Calculated properties

ordered Cd0.2Zn0.8O [I-4, #82], (100) facet, film thickness 3.7 Å
functional: optPBE-vdW
conduction band minimum below the vacuum level: 5.12 eV

Mo3Re2S10 (molybdenum rhenium sulfide) [Cm, #8], two-dimensional (2D) nanosheet, 2 monolayers
functional: r²SCAN
conduction band minimum below the vacuum level: 4.42 eV

Al2BP2As [I-4m2, #119], (100) facet, film thickness 7.3 Å
functional: mBEEF
conduction band minimum below the vacuum level: 4.85 eV

HgP2 (mercury phosphide) [P43212, #96], (001) facet, film thickness 19.6 Å
functional: r²SCAN
conduction band minimum below the vacuum level: 3.43 eV

magnesium sulfide (MgS) [P63mc, #186], (10-10) facet, film thickness 10.4 Å
functional: PBEsol
conduction band minimum below the vacuum level: 4.03 eV

Rb2NaMnH6 [P-3m1], (11-20) surface, 5.9 Å film
functional: rev-vdW-DF2
conduction band minimum below the vacuum level: 2.14 eV

ordered Sr0.8Ca0.2O [I4/m, #87], (001) facet, film thickness 5.1 Å
functional: r2SCAN+D3(BJ)
conduction band minimum below the vacuum level: 0.92 eV

Au4Si (gold silicide), (110) thin film, ≈8 Å thick, Au → Cu substitution at the outermost Au sites
functional: optB88-vdW
conduction band minimum below the vacuum level: 4.98 eV

platinum disulfide (PtS2) [Fd-3m, #227], (001) facet, film thickness 12.5 Å
functional: PBEsol
conduction band minimum below the vacuum level: 5.42 eV

Na2PtTe2 [Cmc21], (010) surface, 11.4 Å film
functional: HSE12s
conduction band minimum below the vacuum level: 3.75 eV

Cd4HgS3Te2 [Cm], (010) surface, 8.6 Å film
functional: SCAN+rVV10
conduction band minimum below the vacuum level: 4.15 eV

PbAl2ZrO6 (lead aluminum zirconium oxide) [P-3m1, #164], (11-20) facet, film thickness 3.4 Å
functional: HSE06
conduction band minimum below the vacuum level: 1.96 eV